Calculated properties

Calculations on an In atom (bonded to 5 O and 1 H; to 6 O without the defect; 2.03 Å from the defect) at interstitial H (charge -1; as H on metal; nearest metals In at 1.9 Å, In at 2.0 Å, Zn at 2.7 Å, In at 2.9 Å and In at 3.5 Å) in amorphous In-Zn oxide (In:Zn = 5:1) with HSE06 on r2SCAN geometries (remark: such values missed their lab check, which had only other elements; a learned potential made the glass; usually not the lowest form at this charge; includes a lasting rearrangement of the glass) yield a ¹¹⁵In nuclear quadrupole coupling constant (C_Q) of -106 MHz. Calculations on an In atom (neighbours O at 2.05, 2.12, 2.14, 2.17, 2.23 and 2.63 Å; nearest metal In at 3.13 Å; 2.89 Å from the defect) at interstitial H (charge +1; as a hydroxyl; nearest metals In at 2.3 Å, In at 2.6 Å, In at 2.7 Å, In at 2.9 Å and In at 3.3 Å) in amorphous InGaZnO_x (In/Ga/Zn molar ratio 3/1/1) with HSE06 on r2SCAN geometries (remark: such values missed their lab check, which had only other elements; a learned potential made the glass; includes a lasting rearrangement of the glass) yield a ¹¹⁵In nuclear quadrupole coupling constant (C_Q) of 221 MHz and a η (EFG) of 0.69. Calculations on an In atom (bonded to 5 O at 2.07 to 2.39 Å) in In-Ga-O in the amorphous phase (In:Ga at. ratio 1:2) (defect-free, quenched sample 4) with HSE06 on r2SCAN geometries (remark: such values missed their lab check, which had only other elements; a learned potential made the glass; the sign means little, as η is near 1) yield a ¹¹⁵In nuclear quadrupole coupling constant (C_Q) of 138 MHz. With r2SCAN meta-GGA, we obtain for an In atom (bonded to 6 O at 2.10 to 2.27 Å) in In-Ga-O in the amorphous phase (In:Ga at. ratio 3:1) (defect-free, quenched sample 5) (remark: such values missed their lab check, which had only other elements; a learned potential made the glass) a ¹¹⁵In nuclear quadrupole coupling constant (C_Q) of 201 MHz and a η (EFG) of 0.78. With LAK on r2SCAN geometries, we obtain for an In atom (bonded to 6 O; 2.62 Å from the defect) at interstitial H (charge -1; as H on metal; nearest metals Zn at 1.6 Å, In at 2.1 Å, In at 2.6 Å, In at 3.0 Å and In at 3.4 Å) in amorphous InGaZnO_x (In/Ga/Zn molar ratio 2/1/2) (remark: such values missed their lab check, which had only other elements; a learned potential made the glass; usually not the lowest form at this charge) a ¹¹⁵In nuclear quadrupole coupling constant (C_Q) of 232 MHz. With r2SCAN meta-GGA, we obtain for an In atom (bonded to 5 O; 3.50 Å from the defect) at interstitial H (charge +1; as a hydroxyl; nearest metals Zn at 2.3 Å, In at 2.4 Å, In at 2.6 Å, In at 2.7 Å and In at 3.5 Å) in amorphous InGaZnO_x (In/Ga/Zn molar ratio 3/2/1) (remark: such values missed their lab check, which had only other elements; a learned potential made the glass) a ¹¹⁵In nuclear quadrupole coupling constant (C_Q) of -205 MHz and a η (EFG) of 0.85. With HSE06 on r2SCAN geometries, we obtain for an In atom (neighbours O at 2.08, 2.25, 2.26, 2.27 and 2.29 Å; H at 1.97 Å; nearest metal Zn at 2.91 Å; 1.97 Å from the defect) at an O vacancy holding one H (charge -1; as H on metal; the missing O was bonded to 3 In and 1 Zn; nearest metals In at 2.0 Å, In at 2.1 Å, Zn at 2.4 Å, Zn at 3.2 Å and Zn at 3.2 Å) in amorphous InGaZnO_x (In/Ga/Zn molar ratio 2/1/3) (remark: such values missed their lab check, which had only other elements; a learned potential made the glass; it may ionize in a larger cell; metals trap two of the electrons, and in HSE06 such forms are almost never as stable as charge +1; includes a lasting rearrangement of the glass) a ¹¹⁵In nuclear quadrupole coupling constant (C_Q) of -162 MHz and a η (EFG) of 0.26. With r2SCAN meta-GGA, we obtain for an In atom (bonded to 5 O and 1 H; to 6 O without the defect; 2.40 Å from the defect) at an O vacancy holding one H (charge +1; as H on metal; the missing O was bonded to 2 In and 2 Zn; nearest metals Zn at 1.7 Å, In at 2.2 Å, In at 2.5 Å, Zn at 2.7 Å and Ga at 3.2 Å) in amorphous InGaZnO_x (In/Ga/Zn molar ratio 1/1/2) (remark: such values missed their lab check, which had only other elements; a learned potential made the glass) a ¹¹⁵In nuclear quadrupole coupling constant (C_Q) of 159 MHz and a η (EFG) of 0.47. Calculations on an In atom (bonded to 5 O; to 4 O without the defect; 3.36 Å from the defect) at an O vacancy with one H 4.4 Å away (charge -1; as H on metal; the missing O was bonded to 2 In and 2 Zn; the metals nearest to the vacant site are In at 1.8 Å, In at 2.0 Å, Zn at 2.2 Å, Zn at 3.2 Å and In at 3.5 Å) in In-Zn-O in the amorphous phase (In:Zn at. ratio 2:1) with HSE06 on r2SCAN geometries (remark: such values missed their lab check, which had only other elements; a learned potential made the glass; the structure isn't a minimum in HSE06; it may ionize in a larger cell; metals trap two of the electrons, and in HSE06 such forms are almost never as stable as charge +1) yield a ¹¹⁵In nuclear quadrupole coupling constant (C_Q) of -260 MHz. With r2SCAN meta-GGA, we obtain for an In atom (bonded to 5 O; to 6 O without the defect; 2.66 Å from the defect) at an O vacancy with one H 2.1 Å away (charge -1; as H on metal; the missing O was bonded to 2 In and 2 Zn; the metals nearest to the vacant site are In at 1.4 Å, Zn at 2.2 Å, Zn at 2.6 Å, Zn at 2.7 Å and In at 2.7 Å) in amorphous InGaZnO_x (In/Ga/Zn molar ratio 5/1/6) (remark: such values missed their lab check, which had only other elements; a learned potential made the glass; the structure isn't a minimum in HSE06; it may ionize in a larger cell; metals trap two of the electrons, and in HSE06 such forms are almost never as stable as charge +1; the sign means little, as η is near 1) a ¹¹⁵In nuclear quadrupole coupling constant (C_Q) of -212 MHz and a η (EFG) of 0.93. Calculations on an In atom (neighbours O at 2.11, 2.12, 2.14 and 2.19 Å; H at 1.82 Å; nearest metal Zn at 2.95 Å; 1.82 Å from the defect) at interstitial H (charge -1; as H on metal; nearest metals In at 1.8 Å, Zn at 2.0 Å, Ga at 2.7 Å, In at 2.8 Å and Zn at 2.9 Å) in amorphous InGaZnO_x (In/Ga/Zn molar ratio 3/1/2) with r2SCAN meta-GGA (remark: such values missed their lab check, which had only other elements; a learned potential made the glass; usually not the lowest form at this charge; includes a lasting rearrangement of the glass) yield a ¹¹⁵In nuclear quadrupole coupling constant (C_Q) of 258 MHz and a η (EFG) of 0.64. Calculations on an In atom (bonded to 5 O; 3.26 Å from the defect) at an O vacancy (charge 0; the missing O was bonded to 1 In and 3 Zn; nearest metals Zn at 1.6 Å, In at 1.6 Å, Zn at 2.2 Å, Zn at 2.8 Å and In at 3.3 Å) in amorphous In-Zn oxide (In:Zn = 1:2) with HSE06 on r2SCAN geometries (remark: such values missed their lab check, which had only other elements; a learned potential made the glass; it may ionize in a larger cell; the sign means little, as η is near 1) yield a ¹¹⁵In nuclear quadrupole coupling constant (C_Q) of -280 MHz. With r2SCAN meta-GGA, we obtain for an In atom (bonded to 5 O at 2.06 to 2.52 Å) in amorphous InGaZnO_x (In/Ga/Zn molar ratio 4/1/1) (defect-free, quenched sample 6) (remark: such values missed their lab check, which had only other elements; a learned potential made the glass) a ¹¹⁵In nuclear quadrupole coupling constant (C_Q) of -204 MHz and a η (EFG) of 0.72. Calculations on an In atom (bonded to 5 O; 2.99 Å from the defect) at an O vacancy holding one H (charge +1; as H on metal; the missing O was bonded to 2 Ga and 1 Zn; nearest metals Ga at 1.7 Å, Ga at 1.7 Å, Zn at 2.6 Å, Ga at 3.5 Å and Zn at 3.5 Å) in amorphous InGaZnO_x (In/Ga/Zn molar ratio 2/3/1) with HSE06 on r2SCAN geometries (remark: such values missed their lab check, which had only other elements; a learned potential made the glass; includes a lasting rearrangement of the glass) yield a ¹¹⁵In nuclear quadrupole coupling constant (C_Q) of 106 MHz. With r2SCAN meta-GGA, we obtain for an In atom (bonded to 6 O at 2.09 to 2.42 Å) in In-Ga-O in the amorphous phase (In:Ga at. ratio 2:1) (defect-free, quenched sample 8) (remark: such values missed their lab check, which had only other elements; a learned potential made the glass) a ¹¹⁵In nuclear quadrupole coupling constant (C_Q) of -233 MHz and a η (EFG) of 0.83. Calculations on an In atom (bonded to 6 O at 2.06 to 2.37 Å) in amorphous InGaZnO_x (In/Ga/Zn molar ratio 10/1/1) (defect-free, quenched sample 5) with HSE06 on r2SCAN geometries (remark: such values missed their lab check, which had only other elements; a learned potential made the glass) yield a ¹¹⁵In nuclear quadrupole coupling constant (C_Q) of 374 MHz. With r2SCAN meta-GGA, we obtain for an In atom (bonded to 6 O; 3.81 Å from the defect) at an O vacancy holding one H (charge -1; as H on metal; the missing O was bonded to 2 In, 1 Ga and 1 Zn; nearest metals Ga at 1.8 Å, In at 2.1 Å, In at 2.2 Å, Zn at 2.2 Å and In at 3.5 Å) in amorphous In-Ga-Zn oxide (In:Ga:Zn = 5:1:3) (remark: such values missed their lab check, which had only other elements; a learned potential made the glass; it may ionize in a larger cell; metals trap two of the electrons, and in HSE06 such forms are almost never as stable as charge +1) a ¹¹⁵In nuclear quadrupole coupling constant (C_Q) of -170 MHz and a η (EFG) of 0.84. With HSE06 on r2SCAN geometries, we obtain for an In atom (bonded to 5 O; 3.30 Å from the defect) at an O vacancy holding two H (charge 0; as two H on metals; the missing O was bonded to 3 Ga; nearest metals Ga at 1.6 Å, Ga at 2.1 Å, Ga at 2.4 Å, In at 3.3 Å and Ga at 3.4 Å) in In-Ga-O in the amorphous phase (In:Ga at. ratio 1:1) (remark: such values missed their lab check, which had only other elements; a learned potential made the glass; includes a lasting rearrangement of the glass) a ¹¹⁵In nuclear quadrupole coupling constant (C_Q) of -182 MHz. With LAK on r2SCAN geometries, we obtain for an In atom (bonded to 5 O; 3.75 Å from the defect) at interstitial H (charge -1; as H on metal; nearest metals In at 1.8 Å, In at 2.2 Å, Zn at 2.4 Å, Ga at 3.1 Å and Ga at 3.3 Å) in amorphous form of InGaZnO₄ (remark: such values missed their lab check, which had only other elements; a learned potential made the glass; usually not the lowest form at this charge; includes a lasting rearrangement of the glass) a ¹¹⁵In nuclear quadrupole coupling constant (C_Q) of 237 MHz. Calculations on an In atom (bonded to 5 O; 2.90 Å from the defect) at interstitial H (charge -1; as H on metal; nearest metals In at 1.9 Å, In at 2.0 Å, In at 2.9 Å, In at 3.3 Å and In at 3.4 Å) in amorphous form of In₂O₃ with HSE06 on r2SCAN geometries (remark: such values missed their lab check, which had only other elements; a learned potential made the glass; the structure isn't a minimum in HSE06; usually not the lowest form at this charge) yield a ¹¹⁵In nuclear quadrupole coupling constant (C_Q) of 278 MHz. Calculations on an In atom (bonded to 5 O at 2.11 to 2.22 Å) in amorphous InGaZnO_x (In/Ga/Zn molar ratio 1/4/1) (defect-free, quenched sample 7) with HSE06 on r2SCAN geometries (remark: such values missed their lab check, which had only other elements; a learned potential made the glass) yield a ¹¹⁵In nuclear quadrupole coupling constant (C_Q) of 279 MHz. Calculations on an In atom (bonded to 6 O; 2.95 Å from the defect) at interstitial H (charge +1; as a hydroxyl; nearest metals Ga at 2.3 Å, Ga at 2.5 Å, Ga at 2.7 Å, In at 2.9 Å and In at 3.1 Å) in In-Ga-O in the amorphous phase (In:Ga at. ratio 1:5) with HSE06 on r2SCAN geometries (remark: such values missed their lab check, which had only other elements; a learned potential made the glass) yield a ¹¹⁵In nuclear quadrupole coupling constant (C_Q) of -140 MHz. Calculations on an In atom (neighbours O at 2.10, 2.15, 2.18, 2.24 and 2.62 Å; H at 1.82 Å; nearest metal In at 3.26 Å; 1.82 Å from the defect) at an O vacancy holding one H (charge -1; as H on metal; the missing O was bonded to 1 In and 3 Zn; nearest metals Zn at 2.2 Å, Zn at 2.2 Å, Zn at 2.2 Å, In at 2.3 Å and Zn at 2.7 Å) in In-Zn-O in the amorphous phase (In:Zn at. ratio 1:1) with LAK on r2SCAN geometries (remark: such values missed their lab check, which had only other elements; a learned potential made the glass; it may ionize in a larger cell; metals trap two of the electrons, and in HSE06 such forms are almost never as stable as charge +1) yield a ¹¹⁵In nuclear quadrupole coupling constant (C_Q) of -164 MHz and a η (EFG) of 0.66.